DFT results

Cu₂MoTi₃ (P4/mmm) was studied in PET-OMat-S (machine-learned potential), where its formation energy equals -0.1 eV per atom.